DFT results

Crystal	Symmetry	Theory	net magnetic moment μ [μB per atom]
F6 Na1 Sr1 Ti1	P2$_1$2$_1$2$_1$	r²SCAN+U	0.11